{"compound": "Mo₂ZrHfS₈", "space_group": "#6", "method": "PBE", "remark": "doubtful: it includes the strain energy of another functional's geometry", "mixing energy relative to ZrMoS₄ and HfMoS₄ in the R3m structure [meV atom⁻¹]": 0.065}